Calculated properties

r2SCAN+rVV10 gives single Cd atom on free-standing monolayer 1H-MoSe₂ with a V_MoSe6 vacancy complex (one Mo and its six Se neighbours missing) (adatom binding site, substrate supercell of 74 atoms) a highest filled level relative to the vacuum (on the atom's side) of -5.40 eV and a lowest empty level relative to the vacuum (on the atom's side) of -5.22 eV. r2SCAN+rVV10 gives a lone Cr atom on unsupported monolayer 1H-MoS₂ with one S vacancy on the upper face, under 4% in-plane biaxial tension (at the site where it settles coming from above, 80 atoms per repeat unit of the sheet) a highest filled level relative to the vacuum (on the atom's side) of -5.60 eV and a lowest empty level relative to the vacuum (on the atom's side) of -5.05 eV. r2SCAN+rVV10 predicts that one Y adatom on free-standing monolayer 1H-MoS₂ with one Mo replaced by Nb (adatom binding site, substrate supercell of 81 atoms) has a highest filled level relative to the vacuum (on the atom's side) of -3.97 eV and a lowest empty level relative to the vacuum (on the atom's side) of -3.73 eV. HSE06+rVV10 on r2SCAN+rVV10 geometries gives single Sc atom on freestanding 1H-MoSe₂ monolayer with two adjacent Se column vacancies (four Se atoms missing) (adatom binding site, substrate supercell of 77 atoms) a highest filled level relative to the vacuum (on the atom's side) of -5.00 eV and a lowest empty level relative to the vacuum (on the atom's side) of -4.34 eV. HSE06+rVV10 on r2SCAN+rVV10 geometries predicts that one Cs atom on a perfect, vacancy-free 1T-PtS₂ ML sheet (freestanding) (adatom binding site, substrate supercell of 48 atoms) (remark: the spin state depends on the k-mesh) has a highest filled level relative to the vacuum (on the atom's side) of -3.38 eV and a lowest empty level relative to the vacuum (on the atom's side) of -2.78 eV. HSE06+rVV10 on r2SCAN+rVV10 geometries predicts that Ca single atom on defective free-standing 1H-MoSe₂ monolayer with a four-atom vacancy (1 Mo + 3 neighbouring Se) cut from the upper side (at the site where it settles coming from above, 77 atoms per repeat unit of the sheet) has a highest filled level relative to the vacuum (on the atom's side) of -5.48 eV and a lowest empty level relative to the vacuum (on the atom's side) of -4.48 eV. r2SCAN+rVV10 predicts that one Nb atom on free-standing monolayer 1H-MoTe2 with one Mo vacancy (where it lands, in a periodic sheet of 62 atoms) has a highest filled level relative to the vacuum (on the atom's side) of -4.67 eV and a lowest empty level relative to the vacuum (on the atom's side) of -4.23 eV. HSE06+rVV10 on r2SCAN+rVV10 geometries predicts that a single Mn atom on unsupported pristine trigonal-prismatic (1H) monolayer WSe₂ at 6% equibiaxial tensile strain (adatom binding site, substrate supercell of 81 atoms) (remark: the spin state depends on the k-mesh) has a highest filled level relative to the vacuum (on the atom's side) of -4.64 eV and a lowest empty level relative to the vacuum (on the atom's side) of -4.34 eV.